First-principles data

GGA-PBEsol predicts that the (100) surface plane of titanium vanadium nitride Ti7VN8 (Fm-3m, #225) has a surface energy per unit area of 1.47 J/m2.
r²SCAN predicts that the (211) surface plane of vanadium nickel silicide V6NiSi (Pm-3, #200) has a surface energy per unit area of 2.58 J/m2.
r2SCAN+rVV10 gives the (120) surface plane of calcium chromium carbide CaCr4C4 (I4/m, #87) a surface energy per unit area of 2.11 J/m2.
r²SCAN gives the (31-1) surface plane of niobium molybdenum silicide Nb5Mo5Si6 (Cm, #8) a surface energy per unit area of 2.52 J/m2.
r2SCAN+U predicts that the (001) surface of Ca3Fe4V6O24 (P-1) has a surface energy per unit area of 0.53 J/m2.
r²SCAN gives the (20-3) surface of InB15As8P8 (C2) a surface energy per unit area of 1.40 J/m2.
r²SCAN gives the (100) surface plane of platinum gold sulfide Pt5AuS8 (F-43m, #216) a surface energy per unit area of 0.51 J/m2.
r²SCAN predicts that Sr2Pb(AsO4)2 (01-15) (R-3m, #166) has a surface energy per unit area of 0.67 J/m2.